According to mBJ, ZnGeAsP (I212121) (1 + 1 superlattice) has a harmonic average of the effective mass of holes over crystal directions of 0.224 m0.
At the DFT (LDA) level, K2ClI (R-3m) shows a formation energy of -1.92 eV atom⁻¹.
According to PET-OMat-S (machine-learned potential), Ga3SbPAs (Pmm2) (1 + 1 superlattice) has a formation energy of -0.25 eV atom⁻¹.
According to DFT-PBE, PbZrO3 (lead(II) zirconate) (P4mm) (remark: doubtful: it includes the strain energy of another functional's geometry) has a formation energy of -2.46 eV atom⁻¹.
According to PBE+D3(BJ), a nanosheet of MoSe2 (molybdenum(IV) selenide) (two layers, turned 180°, Se over a hollow) has an ionisation energy of 5.07 eV.
At the DFT (LDA) level, ScN (scandium(III) nitride) (Fm-3m) shows a theoretical E_gap of 0.00 eV. When ScN (Fm-3m) is measured, the band gap is 0.9 eV.
According to DFT (LDA), a nanosheet of SnSiCS (two layers, parallel, Sn over Sn) (remark: doubtful) has an ionisation energy of 3.70 eV.
According to PET-MAD-S 1.6+D3(BJ) (machine-learned potential), CsK3Cd2Hg2Sb4 (Pm) (1 + 1 superlattice) has an atomic volume of 34.8 Å3/atom.
According to PET-MAD-S 1.6 (machine-learned potential), Ta2SnPbS4 (tantalum tin lead sulfide) (P-3m1) (1 + 1 superlattice) has a bulk elastic modulus of 68 GPa.
At the DFT-PBEsol level, ScTaAlAs (scandium tantalum aluminum arsenide) (Pm) shows a mean bond length at the Ta site for 7-fold coordination of 2.754 Å.
At the DFT-PBEsol level, KGeSb (P63mc) shows a bulk elastic modulus of 27 GPa.
At the DFT (LDA) level, Mo2Ni2Cu2AlIr (Pmmm) (1 + 1 superlattice) (remark: doubtful: it includes the strain energy of another functional's geometry) shows a formation energy of 0.04 eV atom⁻¹.
At the hybrid DFT (HSE06) level, a nanosheet of GeC (germanium carbide) (two layers, parallel, C over C) shows an E_vac − E_CBM of 2.96 eV.
At the PBE+D3(BJ) level, AlInGa2SbAs3 (P3m1) (3 + 3 superlattice) shows a theoretical E_gap of 0.00 eV.
At the rev-vdW-DF2 level, a nanosheet of GeBi2Te4 (two layers, turned 180°, Te over a deeper Te) (remark: doubtful) shows an E_vac − E_CBM of 4.34 eV.
At the DFT-PBE level, GaAlP2 (P-4m2) shows a cell parameter a of 3.895 Å, a c of 5.500 Å, a density of 3.157 g cm⁻³, an average distance from each atom to its closest neighbor of 2.382 Å and a mean bond length at the Al site for 4-fold coordination of 2.380 Å.
According to SCAN, intermetallic HfTi (P-3m1) (2 + 2 superlattice) has an atomic volume of 19.5 Å3/atom.
At the DFT-PBEsol level, TiNiCo2Si2 (titanium nickel cobalt silicide) (Pmc21) (1 + 1 superlattice) shows an average DOS within approximately ±0.4 eV of the Fermi level of 0.762 states/eV per atom.
According to DFT-PBEsol, Cd2STe (P-4m2) has an atomic volume of 29.3 Å3/atom.
According to DFT-PBEsol, GaAlSbAs (Cm) (4 + 4 superlattice) has an atomic volume of 25.8 Å3/atom.
According to r2SCAN+D3(BJ)+SOC, a nanosheet of WSSe (remark: doubtful) has an E_vac − E_CBM of 3.39 eV.
At the PET-OMAD-S (machine-learned potential) level, PdPtBiSn (P3m1) (3 + 3 superlattice) shows a formation energy of -0.41 eV atom⁻¹.
According to DFT (r2SCAN), ZrNbN2 (zirconium niobium nitride) (C2/m) has an atomic volume of 11.3 Å3/atom.
At the PET-MAD-S 1.6+D3(BJ) (machine-learned potential) level, Mg2ZnCdTe4 (magnesium zinc cadmium telluride) (P-4m2) (3 + 3 superlattice) shows a formation energy of -0.80 eV atom⁻¹.
According to r2SCAN+D3(BJ), a nanosheet of SnSeTe (two layers, parallel, Te over Se) (remark: doubtful) has a vacuum work function of 5.46 eV.
At the rSCAN level, intermetallic Hf3Ta3Ti2 (Pmmm) (1 + 1 superlattice) shows a theoretical E_gap of 0.00 eV.
According to DFT-PBEsol, Fe2CoNiB4 (iron cobalt nickel boride) (Pmc21) (2 + 2 superlattice) has a mean bond length at the Ni site for 7-fold coordination of 2.123 Å.
According to PBE+D3(BJ), a nanosheet of Ce2TeI2 has a vacuum work function of 3.79 eV.
At the WC level, TiVO4 (Pnc2) (remark: doubtful: it includes the strain energy of another functional's geometry) shows a formation energy of -2.74 eV atom⁻¹.
At the DFT-PBEsol level, Sc2AlGaN4 (scandium aluminum gallium nitride) (P3m1) (2 + 2 superlattice) shows a density of 4.021 g cm⁻³, an average distance from each atom to its closest neighbor of 1.962 Å, a cell parameter a of 3.342 Å, a c of 20.72 Å, a mean bond length at the Al site for 4-fold coordination of 1.960 Å and a mean bond length at the Ga site for 4-fold coordination of 1.990 Å.
At the PBEsol0 level, a nanosheet of WS2 (tungsten(IV) sulfide) shows a theoretical E_gap of 2.96 eV.
At the optB88-vdW level, Be2YNbGe2 (P-3m1) shows an average DOS within approximately ±0.4 eV of the Fermi level of 0.251 states/eV per atom.